First-principles data

| formula | symmetry | system | theory | result | lab value |
|---|---|---|---|---|---|
| hafnium titanate (HfTiO4) | I-4m2, #119 | point defect Ta_Ti, 1/5 substitution | PBE | computed largest spacing between adjacent energy levels near the Fermi level 2.655 eV; computed energy separation between the highest filled and lowest empty states 0.000 eV | HfTiO4 (orthorhombic, Pbcn): optical gap = 3.42 eV (film, annealed, indirect allowed transition, XPS Hf:Ti 0.38:0.62, optical absorption) |
| TiNb2TaSi4 | Pmm2, #25 | point defect Si_Ti⁰, simulation box of 32 atoms | PBE | DOS within ~0.4 eV of EF 0.481 states/eV per atom | - |
| arsenic triselenide (As2Se3) | C2/m, #12 | nanosheet, 2L | PBE | electron affinity (EA) 4.39 eV | - |
| In2AlGaZn2O8 | R3m, #160 | - | PBE | electron effective mass 0.22 m0 | - |
| VCo2Sn | Fm-3m, #225 | point defect Ta_V, 1/8 substitution | PBE | lattice constant a 6.039 Å; average of the 8 shortest interatomic distances from the doping site 2.610 Å; change in cell volume per atom 1.144 % | - |
| CaBe2Ge2 | P4/nmm, #129 | - | PBE | DOS within ~0.4 eV of EF 0.147 states/eV per atom | - |
| (010) YbZrSi2 surface | Amm2, #38 | 6.1 Å thick film | PBE | DOS within ~0.2 eV of EF 0.832 states/eV per atom | - |
| HfZrSi2 | Pmn21, #31 | - | PET-OMAD-S (machine-learned potential) | atomic volume 17.0 A^3/atom | - |